DFT results

[HSE06 on r²SCAN geometries] underdense amorphous InGaZnO4 of density 5.24 g/cm³, Zn atom (bonded to 4 O; 3.14 Å from the defect) at interstitial H (charge -1; as H on metal; nearest metals Zn at 1.6 Å, Zn at 1.7 Å, Ga at 3.0 Å, In at 3.1 Å and Zn at 3.1 Å) (remark: such values missed their lab check; a learned potential made the glass; usually not the lowest form at this charge; includes a lasting rearrangement of the glass): quadrupole coupling C_Q of ⁶⁷Zn = -17.1 MHz
[r²SCAN+rVV10] S-covered Ir(111) at a coverage of 15.7 S atoms/nm², starting from the clean surface, 0.76 nm² slab cell (remark: a rebuilt layer, which a real surface needn't reach; this method missed its lab check on level shifts): work function = 5.53 eV, change in work function from the unmodified surface = -0.12 eV
[HSE06 hybrid DFT] wurtzite AlN with Ca on 4.17% of the cation sites and V on 2.08% of the cation sites, stress-free, one quasi-random Al45Ca2VN48 cell (remark: this method missed its lab check): theoretical band gap (counting any defect levels) = 2.66 eV
[HSE06 hybrid DFT] orthorhombic La2CuGe6 in Amm2, at the r2SCAN equilibrium geometry, lattice constants ordered b < a < c: mean Fermi velocity = 8.12 ×10⁵ m/s